formula, space group, system, method, remark, specific surface energy [J/m²]
rhombohedral Al5CuCo (11-20), "R3m, no. 160", 7.0 Å thick layer, optPBE-vdW, doubtful: it includes the strain energy of another functional's geometry, 1.25
triclinic SrCl4 (100), "P-1, no. 2", 10.2 Å thick layer, PBEsol+D3(BJ), doubtful: it includes the strain energy of another functional's geometry, 0.27
filled Re3B-type V3PN (110), -, 8.8 Å thick layer, r2SCAN meta-GGA, -, 2.23
orthorhombic HgCdS2 (010), "Pmc2_1, no. 26", 7.2 Å thick layer, GGA-PBEsol, -, 0.22
monoclinic Zn7Cu2La3 (100), "C2/m, no. 12", 13.2 Å thick layer, r2SCAN meta-GGA, -, 0.96
tetragonal ZrMg (101), "P4/nmm, no. 129", 8.7 Å thick layer, r2SCAN meta-GGA, -, 1.36
orthorhombic Ru5Nb2Ta (100), "Pbam, no. 55", 13.5 Å thick layer, r2SCAN meta-GGA, -, 2.99
orthorhombic In2Mg5Sr (010), "Immm, no. 71", 8.7 Å thick layer, r2SCAN+D3(BJ), -, 0.77
B20 AlPd (110), -, 3.4 Å thick layer, HSE06 hybrid DFT, doubtful: it includes the strain energy of another functional's geometry, 1.74
In2GeTe6, C2/c, "(010) surface, 13.4 Å film", GGA-PBEsol, -, 0.27
trigonal ZnCd2S2Te (11-20), "P3m1, no. 156", 6.2 Å thick layer, DFT-LDA, doubtful: it includes the strain energy of another functional's geometry, 0.45
SrCa2Zn2, I4/mmm, "(100) surface, 7.4 Å film", PET-OMAD-S (machine-learned potential), -, 0.42